First-principles data

TaPt2S3Se3 (P3m1) by DFT (LDA) → average DOS within approximately ±0.2 eV of the Fermi level 0.267 states/eV per atom
Ru$_{3}$Ti$_{5}$ (Im$\bar{3}$m, no. 229) by DFT (PBEsol) → average DOS within approximately ±0.2 eV of the Fermi level 1.104 states/eV per atom, near-E$_{F}$ spin polarization -2.07 %, G$_{VRH}$ 69.73 GPa, VRH-averaged elastic modulus E 187.1 GPa, elastic constant C$_{11}$ 333.1 GPa, elastic constant C$_{12}$ 128.2 GPa
B$_{3}$CCo$_{2}$Gd$_{2}$ (P1, no. 1) by HSEsol → average DOS within approximately ±0.2 eV of the Fermi level 0.272 states/eV per atom, near-E$_{F}$ spin polarization 4.28 %, largest local magnetic moment (spin contribution) 7.025 μ_B
GaMg (C2/m, no. 12), +1.6% uniaxial deformation along [001] by HSE12s (remark: doubtful: the cells may differ in a second way, such as a distortion that only some of them made, so their differences needn't come from the stated change) → average DOS within approximately ±0.2 eV of the Fermi level 0.294 states/eV per atom, mean Fermi velocity ⟨v$_{F}$⟩ 11.85 10⁵ m/s
AgCu$_{2}$I$_{4}$ (P$\bar{4}$2m, no. 111), external pressure of 1 GPa by GFN1-xTB (tight binding) → average DOS within approximately ±0.2 eV of the Fermi level 1.062 states/eV per atom
AsGePPbSn (P1, no. 1) by DFT (r2SCAN) → average DOS within approximately ±0.2 eV of the Fermi level 0.160 states/eV per atom, G$_{VRH}$ 12.92 GPa, VRH-averaged elastic modulus E 35.49 GPa, Hill-averaged Poisson ratio 0.373, longitudinal sound speed in the polycrystalline material 3.197 km/s, transverse wave speed c$_{T}$ in a polycrystalline solid 1.438 km/s
CoFe$_{4}$Ni$_{2}$ (Fmm2, no. 42), +1% (001) biaxial strain by DFT (PBEsol) → average DOS within approximately ±0.2 eV of the Fermi level 0.959 states/eV per atom, near-E$_{F}$ spin polarization -27.71 %, largest local magnetic moment (spin contribution) 2.646 μ_B, E$_{strained}$ − E$_{unstrained}$ 2.199 meV per atom, mean in-plane stress σ$_{∥}$ (positive = tensile) 3.446 GPa
AlAuSr$_{2}$ (R3m, no. 160), in the unit cell of Sr$_{2}$RhAl by hybrid DFT (HSE06) → average DOS within approximately ±0.2 eV of the Fermi level 0.822 states/eV per atom, mean Fermi velocity ⟨v$_{F}$⟩ 4.138 10⁵ m/s
BiNSc$_{3}$ (Pm$\bar{3}$m, no. 221), in the unit cell of Sc$_{3}$InN by DFT (PBEsol) → average DOS within approximately ±0.2 eV of the Fermi level 0.783 states/eV per atom, G$_{VRH}$ 58.89 GPa, VRH-averaged elastic modulus E 151.7 GPa, elastic constant C$_{11}$ 199.7 GPa, elastic constant C$_{12}$ 79.36 GPa, elastic constant C$_{44}$ 58.06 GPa
Co$_{3}$IrNbTa (R3m, no. 160) by mBEEF → average DOS within approximately ±0.2 eV of the Fermi level 0.869 states/eV per atom, near-E$_{F}$ spin polarization -0.88 %, largest local magnetic moment (spin contribution) 1.434 μ_B
Cr$_{4}$HfTa$_{3}$ (P4/mmm, no. 123) by SG4 → average DOS within approximately ±0.2 eV of the Fermi level 1.308 states/eV per atom
YNi2B2C (I4/mmm), +3% shear strain between [001] and [100] by DFT (r2SCAN) → average DOS within approximately ±0.2 eV of the Fermi level 0.482 states/eV per atom, E$_{strained}$ − E$_{unstrained}$ 1.991 meV per atom, shear stress σ$_{s}$ 2.002 GPa
GeRu$_{2}$ (P$\bar{6}$2m, no. 189) by HISS+SOC → average DOS within approximately ±0.2 eV of the Fermi level 0.252 states/eV per atom
CoCr2TiSe6 (R3) by DFT (PBEsol) → average DOS within approximately ±0.2 eV of the Fermi level 0.537 states/eV per atom, near-E$_{F}$ spin polarization -30.40 %, largest local magnetic moment (spin contribution) 2.552 μ_B
CaPb$_{6}$Sc (P4/mmm, no. 123) by DFT (LDA) (remark: doubtful) → average DOS within approximately ±0.2 eV of the Fermi level 0.633 states/eV per atom
B19 TiPt (Pmma) by WC → average DOS within approximately ±0.2 eV of the Fermi level 1.016 states/eV per atom, mean Fermi velocity ⟨v$_{F}$⟩ 3.293 10⁵ m/s